Simulation summary

Crystal & System & Functional & Result \\
\hline
gas-phase reaction Al(CH3CH(CH3)O)(CH3)2 + Si(OH)(CH3)(OSiH3)2 → Al(OSi(CH3)(OSiH3)2)(CH3)2 + CH3CH(CH3)OH & second reactant: a molecular model of a silanol beside a methyl; surface modeled: a low-k organosilicate & ωB97X-D3(BJ) & Al-O distance (reacting bond in the first reactant) 1.70 Å; Al-O Mayer bond order (reacting bond in the first reactant) 1.14; Hirshfeld charge on the Al in the first reactant 0.61 e; H-O distance (reacting bond in the second reactant) 0.96 Å; H-O Mayer bond order (reacting bond in the second reactant) 0.93 \\
gaseous AlH2(acac) & acac: acetylacetonate & PBE0-D3(BJ) & Al-O distance (centre to ligand) 1.836 Å; Al-H distance (centre to ligand) 1.586 Å; intrinsic atomic orbital charge on the central Al 0.94 e; Bader charge on the central Al 2.38 e \\
reactant complex of the gas-phase ligand exchange Ir(acac)(CO)2 + AlH3 → IrH(CO)2 + AlH2(acac) & singlet; acac: acetylacetonate & ωB97X-D3(BJ) & Al-O distance (bond that the reaction forms) 1.98 Å; Al-O Mayer bond order (bond that the reaction forms) 0.41 \\
the second transition state in the aqueous cleavage of the Al-O bond of AlF2(H2O)-OAl(OH)2(H2O) (a cluster model of Al2O3) by HCl & 3 further explicit waters, etchant at 1 mol/L, its parts already together, a path on which the metal first binds the new group; at this point: Al-O breaks & B3LYP-D4/C-PCM & Al-O distance (bond to the leaving group) 2.890 Å; magnitude of the imaginary frequency 66 cm-1 \\